Computed values

formula & case & functional & HOMO energy [eV] & LUMO energy (may be a diffuse state) [eV] & continuum solvation energy [kJ/mol] & dipole moment [D] \\
\hline
aqueous-phase [Cu(H2PO4)(H2O)3] & roughly tetrahedral, singlet, ligand bound by 1 phosphoryl O, protonated at phosphoryl O ×2; ligand, in any protonation state: phosphate & ωB97M-V/SMD//B3LYP-D4 with no outer waters & -8.241 & 0.514 & -140.4 & 10.07 \\